First-principles data

compound & case & functional & remark & result \\
\hline
amorphous phase of In-Ga-Zn-O with 4:1:1 cation stoichiometry & O atom (bonded to 4 In; 3.16 Å from the defect) at an O vacancy (charge +2; the missing O was bonded to 3 In; nearest metals In at 2.3 Å, In at 2.4 Å, In at 2.8 Å, In at 3.6 Å and In at 3.6 Å) & HSE06 on r²SCAN geometries & such values missed their lab check; a learned potential made the glass; includes a lasting rearrangement of the glass & NQCC C_Q for ¹⁷O 2.37 MHz \\
amorphous phase of In-Ga-Zn-O with 2:3:1 cation stoichiometry & O atom (bonded to 2 In and 1 Ga; 2.79 Å from the defect) at interstitial H (charge -1; as H on metal; nearest metals In at 1.9 Å, In at 2.0 Å, Ga at 2.7 Å, In at 3.1 Å and Zn at 3.2 Å) & HSE06 on r²SCAN geometries & such values missed their lab check; a learned potential made the glass; usually not the lowest form at this charge; includes a lasting rearrangement of the glass & NQCC C_Q for ¹⁷O 5.57 MHz \\
amorphous In-Ga oxide (In:Ga = 2:1) & O atom (bonded to 2 In and 1 Ga; 3.97 Å from the defect) at an O vacancy holding one H (charge +1; as H on metal; the missing O was bonded to 4 In; nearest metals In at 2.1 Å, In at 2.1 Å, In at 2.4 Å, In at 2.5 Å and Ga at 3.4 Å) & HSE06 on r²SCAN geometries & such values missed their lab check; a learned potential made the glass & NQCC C_Q for ¹⁷O 5.26 MHz \\
amorphous In-Zn oxide (In:Zn = 2:1) & O atom (bonded to 3 In and 1 Zn; 3.15 Å from the defect) at an O vacancy (charge 0; the missing O was bonded to 3 In and 1 Zn; nearest metals In at 1.6 Å, In at 2.1 Å, In at 2.4 Å, Zn at 2.7 Å and In at 3.7 Å) & r²SCAN & such values missed their lab check; a learned potential made the glass; it may ionize in a larger cell; the sign means little, as η is near 1 & NQCC C_Q for ¹⁷O -2.39 MHz; asymmetry η$_{Q}$ of the quadrupole coupling tensor 0.97 \\
amorphous In-Ga oxide (In:Ga = 1:1) & O atom (bonded to 3 In at 2.02 to 2.09 Å), defect-free, quenched sample 6 & r²SCAN with semicore states & such values missed their lab check; a learned potential made the glass & NQCC C_Q for ¹⁷O 4.46 MHz \\
a-In-Zn-O (cation ratio In:Zn = 1:2) & O atom (bonded to 2 In and 2 Zn; 2.63 Å from the defect) at an O vacancy holding two H (charge 0; as two H on metals; the missing O was bonded to 2 In and 2 Zn; nearest metals Zn at 1.9 Å, In at 2.4 Å, Zn at 2.6 Å, In at 2.8 Å and Zn at 3.0 Å) & LAK on r²SCAN geometries & such values missed their lab check; a learned potential made the glass & NQCC C_Q for ¹⁷O -2.06 MHz \\
a-Ga-Zn-O (cation ratio Ga:Zn = 5:1) & O atom (of a hydroxyl; neighbours Ga at 1.87 Å (which has 5 O), Ga at 1.94 Å (5 O); H at 0.994 Å; 0.99 Å from the defect) at interstitial H (charge +1; as a hydroxyl; nearest metals Ga at 2.4 Å, Ga at 2.4 Å, Ga at 2.6 Å, Zn at 2.7 Å and Zn at 3.1 Å) & HSE06 on r²SCAN geometries & such values missed their lab check; a learned potential made the glass & NQCC C_Q for ¹⁷O 6.99 MHz; asymmetry η$_{Q}$ of the quadrupole coupling tensor 0.40 \\
a-In-Zn-O (cation ratio In:Zn = 5:1) & O atom (bonded to 3 In and 1 Zn; 3.75 Å from the defect) at an O vacancy holding one H (charge +1; as H on metal; the missing O was bonded to 3 In and 1 Zn; nearest metals In at 2.1 Å, In at 2.2 Å, In at 2.6 Å, Zn at 3.3 Å and In at 3.4 Å) & LAK on r²SCAN geometries & such values missed their lab check; a learned potential made the glass & NQCC C_Q for ¹⁷O 2.34 MHz \\
a-Ga-Zn-O (cation ratio Ga:Zn = 1:5) & O atom (bonded to 4 Zn; 2.92 Å from the defect) (the higher in coupling of 2 such) at an O vacancy holding one H (charge +1; as H on metal; the missing O was bonded to 5 Zn; nearest metals Zn at 1.9 Å, Zn at 2.3 Å, Zn at 2.3 Å, Zn at 2.4 Å and Zn at 2.7 Å) & LAK on r²SCAN geometries & such values missed their lab check; a learned potential made the glass & NQCC C_Q for ¹⁷O -2.88 MHz \\
amorphous phase of In-Ga-Zn-O with 3:1:1 cation stoichiometry & O atom (bonded to 2 In and 2 Zn; 2.86 Å from the defect) at an O vacancy with one H 3.6 Å away (charge -1; as H on metal; the missing O was bonded to 2 In and 1 Zn; the metals nearest to the vacant site are In at 1.6 Å, In at 2.1 Å, In at 2.2 Å, Zn at 2.6 Å and Zn at 3.1 Å) & r²SCAN & such values missed their lab check; a learned potential made the glass; it may ionize in a larger cell; metals trap two of the electrons, and in HSE06 such forms are almost never as stable as charge +1 & NQCC C_Q for ¹⁷O -2.41 MHz; asymmetry η$_{Q}$ of the quadrupole coupling tensor 0.62 \\
Ga$_{2}$O$_{3}$ in the amorphous state & O atom (bonded to 3 Ga; 3.00 Å from the defect) at an O vacancy (charge +2; the missing O was bonded to 4 Ga; nearest metals Ga at 2.1 Å, Ga at 2.1 Å, Ga at 2.3 Å, Ga at 2.4 Å and Ga at 3.1 Å) & r²SCAN & such values missed their lab check; a learned potential made the glass & NQCC C_Q for ¹⁷O 5.82 MHz; asymmetry η$_{Q}$ of the quadrupole coupling tensor 0.51 \\
amorphous InGaZnO4 of low density (5.24 g/cm³) & O atom (bonded to 2 Ga and 1 Zn; 3.45 Å from the defect) at interstitial H (charge +1; as a hydroxyl; nearest metals Zn at 2.5 Å, In at 2.7 Å, Zn at 3.0 Å, Zn at 3.1 Å and Ga at 3.4 Å) & HSE06 on r²SCAN geometries & such values missed their lab check; a learned potential made the glass; includes a lasting rearrangement of the glass; the sign means little, as η is near 1 & NQCC C_Q for ¹⁷O -5.30 MHz \\
amorphous Ga-Zn oxide (Ga:Zn = 2:1) & O atom (bonded to 3 Ga; 2.62 Å from the defect) at an O vacancy (charge +2; the missing O was bonded to 3 Ga; nearest metals Ga at 2.3 Å, Ga at 2.4 Å, Ga at 2.7 Å, Zn at 2.9 Å and Ga at 3.1 Å) & LAK on r²SCAN geometries & such values missed their lab check; a learned potential made the glass; includes a lasting rearrangement of the glass & NQCC C_Q for ¹⁷O 6.06 MHz \\
a-In-Ga-O (cation ratio In:Ga = 1:2) & O atom (bonded to 1 In and 3 Ga; to 1 In and 2 Ga without the defect; 2.65 Å from the defect) at an O vacancy (charge +2; the missing O was bonded to 3 Ga; nearest metals Ga at 1.8 Å, Ga at 2.1 Å, Ga at 2.8 Å, In at 3.1 Å and Ga at 3.5 Å) & HSE06 on r²SCAN geometries & such values missed their lab check; a learned potential made the glass; the sign means little, as η is near 1 & NQCC C_Q for ¹⁷O 1.95 MHz \\
amorphous In-Ga-Zn oxide (In:Ga:Zn = 1:4:1) & O atom (bonded to 2 Ga and 1 Zn; 2.58 Å from the defect) at interstitial H (charge -1; as a hydroxyl; nearest metals Ga at 2.5 Å, Zn at 2.5 Å, Ga at 2.5 Å, Ga at 2.5 Å and Ga at 2.7 Å) & r²SCAN & such values missed their lab check; a learned potential made the glass; metals trap two of the electrons, and in HSE06 such forms are almost never as stable as charge +1; includes a lasting rearrangement of the glass & NQCC C_Q for ¹⁷O 5.35 MHz; asymmetry η$_{Q}$ of the quadrupole coupling tensor 0.29 \\
amorphous phase of In-Ga-Zn-O with 1:1:2 cation stoichiometry & O atom (bonded to 1 In, 1 Ga and 2 Zn; 2.77 Å from the defect) at an O vacancy holding two H (charge 0; as two H on metals; the missing O was bonded to 1 Ga and 2 Zn; nearest metals Ga at 1.9 Å, Zn at 1.9 Å, Zn at 2.1 Å, Zn at 3.1 Å and Ga at 3.3 Å) & LAK on r²SCAN geometries & such values missed their lab check; a learned potential made the glass & NQCC C_Q for ¹⁷O -2.56 MHz \\